Crystal & Symmetry & Case & Theory & Remark & Electron band mass [m_0] & observed \\
\hline
Zr3S2Se4 & C2/m & - & r²SCAN+D3(BJ)-ATM & doubtful & 0.58 & - \\
Cu₄OS & P4̄3m & - & revPBE & - & 0.18 & - \\
Ba₂ZrSnO₆ & Fm3̄m & - & mBJ & - & 0.44 & - \\
ordered PbS₀.₅Se₀.₅ & C2/m & - & mBJ & doubtful & 0.20 & - \\
Pb₃ZrTi₂O₉ & Pm & +4.5% shear strain between [100] and [010] & GGA-PBEsol & doubtful & 0.81 & - \\
Pb₂ZrSnO₆ & Amm2 & -3% biaxial strain in the (100) plane, other dimensions held & LDA & - & 0.31 & - \\
h-BN & P6₃/mmc & - & GGA-PBE & - & 0.53 & - \\
TiO2 & Fd-3m & - & GGA-PBE & - & 0.94 & TiO2 (anatase, I41/amd): electron mass = 1 m_e (approximate) \\